Task: estimate the ωB97M-V/C-PCM//B3LYP-D4 result for the aqueous-phase hydrolysis of the Ge-Si linkage by water in the GeH(GeH₃)(SiH₃)-SiH₃ cluster representing SiGe (3 additional explicit water molecules, pure water, direct pathway without an adduct) (remark: this method missed its lab check).
Answer: G(reactant complex) − G(separated reactants) at 25 °C 32.4 kJ mol⁻¹, TS1 Gibbs energy minus the sum of the isolated reactant Gibbs energies (Ge-O formation, Ge-Si scission, T = 25 °C) 210.1 kJ mol⁻¹, intermediate free energy referenced to the free reactants (bond broken, entering group bonded to the centre, 25 °C) 208.4 kJ mol⁻¹ and Gibbs free energy of the product complex relative to the separated reactants at 25 °C 41.5 kJ mol⁻¹

Task: estimate the r²SCAN-D4//ωB97X-D3(BJ) result for the gas-phase dissociative electron attachment e⁻ + HNEt2 → NHEt⁻ + C2H5 (parent molecule: diethylamine) (remark: not checked against measurements).
Answer: thermodynamic threshold (T = 0 K) 2.65 eV

Q: What does transition-state theory on rev-vdW-DF2//r²SCAN+rVV10 give for MoCl5 adsorbed on a full inhibitor layer of hexafluoroacetylacetone (enol) (bound by Hhfac → C5HO2F6* + ½ H2; 2.0 per nm²), less one molecule per cell, on bare W(110) (1.48 nm² cell, gas at 10 Pa) (remark: not checked against measurements; with estimated vibrations)?
A: The log10 of the equilibrium fractional coverage by the intact molecule at 400 °C, ignoring reactions is 0.0.

Task: estimate the optB88-vdW on rev-vdW-DF2 geometries result for an ordered monolayer of the sulfonic acid C18H38O3S (R-SO3H → RSO3* + ½ H2, R = octadecyl) on clean copper (111) surface (remark: this kind of calculation missed its lab check).
Answer: packing density with the lowest energy per molecule among 3.64, 4.55 and 5.21 4.55 molecules/nm²

Task: estimate the rev-vdW-DF2 result for Al(CH₃CH(CH₂)CH₃)F* → AlF* + CH₃CH(CH₂)CH₃* on the Al-terminated γ-TiAl(110) surface (remark: this method missed its lab check; the top lies below the separated reactants or products).
Answer: reaction barrier measured from the adsorbed reactant 0.52 eV

Task: estimate the CCSD(T)//ωB97X-D3(BJ) result for the gas-phase ion-pair formation e⁻ + SiF2(OMe) → SiF2⁻ + OCH3⁺ (rearranged) + e⁻ (remark: not checked against measurements).
Answer: thermodynamic threshold (T = 0 K) 9.77 eV

Q: What does r²SCAN+rVV10//rev-vdW-DF2 give for Si₂H₆* + Cl* → SiH₃SiH₂* + HCl* on Mo(110) (8.9 Cl/nm² precoverage) (slab area 1.12 × 10⁻¹⁴ cm² per cell) (remark: the same calculation in rev-vdW-DF2 missed its lab check on clean surfaces' barriers; an adsorbed state may be short-lived; the layer rearranges into a higher form than its reference, and a lower one may exist; only an estimate, as no saddle converged)?
A: The activation barrier with respect to the separately adsorbed reactants is 1.68 eV and the activation barrier for the back reaction starting from separately adsorbed products is 0.78 eV.

Task: estimate the r²SCAN+rVV10 result for ZrO₂ in the polar orthorhombic Pca2_1 phase ((011) film, -1% epitaxial strain) (remark: not checked against measurements).
Answer: calculated electronic band gap 4.4 eV